Computed values

1. monoclinic ZrO2 (space group P21/c), Mn on Zr's site, net spin 1 μB at charge +2 and 2 μB at charge +1: DD-r²SCAN (remark: the spin is unsure; may be a broken-symmetry spin state) mass-weighted displacement ΔQ between the charge states (+2/+1) 2.46 amu^½ Å, largest displacement of an atom between the charge states (+2/+1) 0.22 Å
2. IGZO (space group P2/m, #10), v_Ga–Hf_In center, cation-ordered structure, In site coordinated by 6 O, average distance 2.19 Å, total magnetic moment 1 μB for q = -1 and 0 μB for q = -2: HSE06 mass-weighted displacement ΔQ between the charge states (-1/-2) 3.77 amu^½ Å, largest displacement of an atom between the charge states (-1/-2) 0.20 Å
3. zinc-blende gallium antimonide (space group F-43m, #216), point defect Cu_Ga, total spin moment of 1 μB in the -1 charge state and 0 μB in the -2 charge state: DD-r²SCAN (remark: depends on the cell's size) mass-weighted displacement ΔQ between the charge states (-1/-2) 1.31 amu^½ Å, largest displacement of an atom between the charge states (-1/-2) 0.04 Å
4. O vacancy in the vicinity of the a-SiO2/a-Y2O3 interface, at a depth of 0.2 Å in amorphous SiO2 from interface 1, with 2 Si and 1 Y nearest neighbors: HSE06 (remark: one site in one model; not converged with the cell's size; this method missed its lab check; includes rebonding) mass-weighted displacement ΔQ between the charge states (+2/0) 12.2 amu^½ Å